Computed values

r2SCAN gives a (001) slab of Sr2RhO4 (distrontium rhodate) (I4/mmm) (outermost layer O, subsurface Sr) a γ_surf of 0.76 J/m^2.
r2SCAN predicts that Zn2CaF6(10-10) surface (P-31m) (outermost layer half a plane of CaF2, subsurface Zn) has a γ_surf of 0.80 J/m^2.
r2SCAN predicts that CoSF(001) surface (P2/m) (outermost layer half a plane of F, subsurface half a plane of Co, half a plane of F and S) has a γ_surf of 0.48 J/m^2.
r2SCAN predicts that the (010) surface of BaIn (Cmcm) (ending in Ba over Ba and 2 In) has a γ_surf of 0.38 J/m^2.
r2SCAN predicts that Cu3Ti2(100) surface (P4/nmm) (outermost layer Cu3Ti2, subsurface Cu3Ti2) has a γ_surf of 2.25 J/m^2.
r2SCAN predicts that Zr2Mg(10-11) surface (R-3m) (outermost layer Zr, subsurface Mg) has a γ_surf of 1.45 J/m^2.
r2SCAN+U gives double perovskite yttrium nickel manganite(10-1) surface (outermost layer O, subsurface O and O) a γ_surf of 1.67 J/m^2.
r2SCAN predicts that Al2AuSr(001) surface (Cmcm) (outermost layer Al, subsurface SrAu) has a γ_surf of 1.07 J/m^2.